Calculated properties

CCSD(T)//ωB97X-D3(BJ) run on silyl-transfer reaction IrCl3 + SiH4 → Ir(SiH3)Cl2 + HCl in the gas phase (remark: not checked against measurements; a large T1 diagnostic; strong spin-orbit coupling is left out; its basis overbinds saddles with such heavy atoms, so the barrier is probably too low) finished: transition-state enthalpy at 298 K (relative to the separated reactants, triplet path, step 1 of 2) = -86.8 kJ/mol
r2SCAN-D4//ωB97X-D3(BJ) run on the gas-phase reaction RuCp2 + Si(NH2)4 → Ru(NH2)Cp + Si(NH2)3(cyclo[CHCHCHCHCH]), second reactant: a molecular model of an amino group; surface modeled: silicon nitride (remark: not checked against measurements; another of the model's groups binds in the highest saddle, which may lie too low) finished: transition-state enthalpy at 298 K (relative to the separated reactants, singlet path, step 1 of 2) = 216.4 kJ/mol
PBE0-D3(BJ)//ωB97X-D3(BJ) run on ligand-exchange pathway from IrF6 + BCl3 to IrClF5 + BCl2F in the gas phase (remark: not checked against measurements; strong spin-orbit coupling is left out) finished: transition-state enthalpy at 298 K (relative to the separated reactants, quartet path, step 2 of 2) = 83.4 kJ/mol
r2SCAN-D4//ωB97X-D3(BJ) run on gas-phase ligand exchange Ni(CH2CHCH2)Cp + Al(CH3)2Cl → NiCpCl + Al(CH2CHCH2)(CH3)2 (remark: not checked against measurements; spin-contaminated) finished: transition-state enthalpy at 298 K (relative to the separated reactants, singlet path, step 1 of 2) = 18.8 kJ/mol
CCSD(T)//ωB97X-D3(BJ) run on formation of WF4 and CO2 from WOF4 and CO by gas-phase O-atom transfer (remark: the same calculation in ωB97M-V missed its lab check on activation energies; part of the path wasn't followed, so the barrier may be higher; a far lower saddle may exist; its basis overbinds saddles with such heavy atoms, so the barrier is probably too low) finished: transition-state enthalpy at 298 K (relative to the separated reactants, singlet path) = 183.7 kJ/mol
CCSD(T)//ωB97X-D3(BJ) run on bimolecular gas-phase addition step HCHO + MoO2Br2 → Mo(HCOO)(OH)Br2 (remark: not checked against measurements; its basis overbinds saddles with such heavy atoms, so the barrier is probably too low) finished: transition-state enthalpy at 298 K (relative to the separated reactants, triplet path, step 1 of 2) = 249.4 kJ/mol
CCSD(T)//ωB97X-D3(BJ) run on MoOCl3 + SiCl2 → MoO(SiCl3)Cl2 (insertion, gas phase) (remark: the same calculation in ωB97M-V missed its lab check on activation energies; its basis overbinds saddles with such heavy atoms, so the barrier is probably too low) finished: transition-state enthalpy at 298 K (relative to the separated reactants, doublet path, step 2 of 2) = -129.4 kJ/mol
PW6B95-D3(BJ)//ωB97X-D3(BJ) run on gas-phase ligand exchange Nb((CH3)3CN)(N(CH3)2)3 + AlH3 → NbH((CH3)3CN)(N(CH3)2)2 + AlH2(N(CH3)2) (remark: not checked against measurements) finished: transition-state enthalpy at 298 K (relative to the separated reactants, singlet path, step 2 of 2) = -123.3 kJ/mol